σ-Ni₂P₂O₇ by r²SCAN+U -> density 4.23 g/cm^3, decomposition energy (negative if stable) -14 meV/atom [experiment: Ni2P2O7 (β, C2/m): density 4.1698 g/cm³ (single crystal, 853 K, X-ray density, high-temperature Weissenberg X-ray)]
Ba2Sr2As2O (space group I4/mmm) by DFT (r2SCAN) -> density 4.92 g/cm^3, decomposition energy (negative if stable) -59 meV/atom, cohesive energy 4.20 eV/atom
FeAlSi (space group Fddd) by DFT (r2SCAN) -> density 4.68 g/cm^3, decomposition energy (negative if stable) 124 meV/atom, cohesive energy 4.46 eV/atom, density of states at the Fermi energy 0.40 per eV per atom
Th2C2Te (space group C2/c) by DFT (r2SCAN) -> density 9.33 g/cm^3, decomposition energy (negative if stable) -111 meV/atom, cohesive energy 6.80 eV/atom, density of states at the Fermi energy 0.24 per eV per atom
Fe₆CoGe (space group P4/mmm) by DFT (r2SCAN) -> density 8.17 g/cm^3, decomposition energy (negative if stable) 31 meV/atom, cohesive energy 4.64 eV/atom, density of states at the Fermi energy 0.56 per eV per atom
Fe₃Sn₂Ge₃ (space group P1̄) by DFT (r2SCAN) -> density 7.42 g/cm^3, decomposition energy (negative if stable) 278 meV/atom, cohesive energy 3.78 eV/atom, density of states at the Fermi energy 0.46 per eV per atom
Ruddlesden-Popper Sr₂TiO₄ by DFT (r2SCAN) -> density 5.01 g/cm^3, decomposition energy (negative if stable) -11 meV/atom, cohesive energy 6.15 eV/atom [experiment: density 4.7 g/cm³]
ScTiCo₂ (space group Fm3̄m) by DFT (r2SCAN) -> density 6.10 g/cm^3, decomposition energy (negative if stable) 33 meV/atom, cohesive energy 4.88 eV/atom, density of states at the Fermi energy 0.36 per eV per atom
SrCuO2 (space group Cmcm) by r²SCAN+U -> density 5.33 g/cm^3, decomposition energy (negative if stable) -8 meV/atom [experiment: density 5.32 g/cm³ (single crystal, X-ray density)]
CuBC₄N₄ (space group P4̄3m) by DFT (r2SCAN) -> density 1.90 g/cm^3, decomposition energy (negative if stable) 492 meV/atom, cohesive energy 5.76 eV/atom [experiment: density 1.94 g/cm³ (experimental density, not X-ray)]
CaMgS2 (space group R-3m) by DFT (r2SCAN) -> density 2.63 g/cm^3, decomposition energy (negative if stable) 28 meV/atom, cohesive energy 4.47 eV/atom
Ho3ScO6 (space group R-3) by r²SCAN+rVV10 -> density 7.67 g/cm^3, decomposition energy (negative if stable) -7 meV/atom